Calculated properties

crystal & symmetry & system & theory & remark & result & lab value \\
\hline
CsSrH2F & P4/mmm & - & PET-MAD-S 1.6 (machine-learned potential) & without LO-TO splitting & maximum zone-center phonon frequency (no LO-TO splitting) 1057 1/cm & - \\
ordered In$_{2}$Se$_{2.5}$S$_{0.5}$ & Cm & -2.4% uniaxial deformation along [010] & rVV10 & - & softest optical mode frequency at q = 0 (negative if unstable) 11.61 1/cm & - \\
NbTiN & P4/nmm & - & SevenNet-l3i5 (machine-learned potential) & without LO-TO splitting & maximum zone-center phonon frequency (no LO-TO splitting) 525 1/cm & - \\
Zn$_{2}$SiO$_{4}$ phase III & - & biaxially strained by -1% in the (010) plane & r2SCAN+D3(BJ)-ATM & - & calculated energy gap 3.38 eV & unstrained Zn2SiO4 (willemite, R-3): band gap 5.4 eV \\
Zr$_{2}$InN & R$\bar{3}$m & - & MACE-MPA-0 (machine-learned potential) & - & average volume per atom 17.6 A^3/atom & - \\
V$_{2}$Ir$_{3}$Ga & P4/mmm & - & PBEsol & - & E$_{form}$ -0.50 eV per atom & - \\
Zr$_{2}$SnS$_{6}$ & P$\bar{3}$m1 & - & PBEsol & doubtful: it includes the strain energy of another functional's geometry & E$_{form}$ -1.24 eV per atom & - \\
PtCuGa$_{4}$ & P4/mmm & - & PBEsol & - & C$_{33}$ 142.2 GPa; C$_{44}$ 29.72 GPa; unscreened plasma energy averaged over polarisation directions 7.433 eV; Drude plasma frequency for light polarized in the basal plane 7.597 eV; ω$_{p}$ ∥ c 7.094 eV; direction-averaged ρλ 9.522 10⁻¹⁶ Ω m² & - \\
La$_{2}$Rh$_{4}$FeNiB$_{2}$ & I4/mmm & - & PBEsol & - & aggregate shear-wave velocity V$_{S}$ 2.597 km/s; θ$_{D}$^el 355.6 K & - \\
AgBi$_{3}$S$_{6}$ & P$\bar{1}$ & - & r2SCAN & without LO-TO splitting & maximum zone-center phonon frequency (no LO-TO splitting) 325 1/cm & - \\
monoclinic MgZn5TeSSe4 & Cm & - & HSE06 & doubtful: it includes the strain energy of another functional's geometry & mixing enthalpy with respect to Cm MgZn$_{5}$S$_{2}$Se$_{4}$ and Cm MgZn$_{5}$Te$_{2}$Se$_{4}$ 18.79 meV per atom & - \\
LaGaSe2 & Pmn21 & - & HSE06 & - & calculated energy gap 2.18 eV & - \\
alpha-O & - & at 4.5 GPa & r2SCAN+SOC & - & magnetic moment per atom 1.00 μB/atom & - \\
Li2SrGeSe2S2 & Fmm2 & - & GW (G0W0@PBEsol) & - & calculated energy gap 3.12 eV & - \\
alpha-PbO2-type SnO2 & Pbcn & +2.4% biaxial strain in the (001) plane, other dimensions held & r2SCAN & - & softest optical mode frequency at q = 0 (negative if unstable) 140.9 1/cm; direction-averaged optical dielectric constant 4.436; mean long-wavelength refractive index 2.106 & unstrained SnO2 (P42/mnm): electronic permittivity 4.1 (approximate value); unstrained SnO2 (cassiterite, P42/mnm): refractive index 2.04 (at 589 nm, mean over polarisations) \\
Ta$_{2}$CrCo & I4/mmm & - & r2SCAN & - & density of states N(E) averaged over approximately E$_{F}$ ± 0.4 eV 0.581 states/eV per atom; spin polarization around the Fermi energy 43.89 %; maximum site-projected spin moment 1.397 Bohr magnetons & - \\
L12 CrNi$_{3}$ & - & +1% uniaxial deformation along [001] & SevenNet-l3i5 (machine-learned potential) & - & average volume per atom 11.1 A^3/atom & - \\
CaMgSn & P4/nmm & - & PET-OMAD-S (machine-learned potential) & - & E$_{form}$ -0.58 eV per atom & - \\
ordered Zr$_{0.5}$Ti$_{0.5}$Se$_{2}$ & P2/m & -3% uniaxial deformation along [010] & PBEsol+DMFT & - & maximum long-time d-shell magnetic moment in the paramagnetic phase 0.052 Bohr magnetons; maximum instantaneous local moment of a d shell 1.461 Bohr magnetons; quasiparticle mass enhancement 1/Z 1.070 & - \\
TaW$_{2}$S$_{4}$ & C2/m & - & PBEsol & - & average volume per atom 16.0 A^3/atom & - \\
SbGa$_{3}$P$_{4}$ & P3m1 & - & r2SCAN & without LO-TO splitting & maximum zone-center phonon frequency (no LO-TO splitting) 369 1/cm & - \\
ZnAt$_{2}$ & P$\bar{3}$m1 & - & rVV10 & - & highest zone-center phonon frequency of the computed cell 134.4 1/cm & - \\
MgAgAs & P4/nmm & - & PET-MAD-S 1.6 (machine-learned potential) & - & softest optical mode frequency at q = 0 (negative if unstable) 45.48 1/cm & - \\
RbLiPdF$_{6}$ & P312 & - & r2SCAN+D3(BJ)-ATM & - & average volume per atom 16.0 A^3/atom & - \\